Calculated properties

* thermal ALD of Rh on Rh(211) from Rh(EtCp)(cod), then HCOOH, doses: 10 Pa for 2 s then 100 Pa for 10 s, with 5 s purges, cod: 1,5-cyclooctadiene: a mean-field microkinetic model on r²SCAN+rVV10//rev-vdW-DF2 (worse than guessing on published processes) (remark: this model missed its lab check; every site acts as a step edge in the model; the precursor already loosens a ligand as it lands; the model has no sink for the precursor's carbon, so any that stays limits growth; no sign that the precursor is stable; the slab's lower magnetic state isn't used) highest temperature of the ALD window (scanned from 50 to 400 °C) 400 °C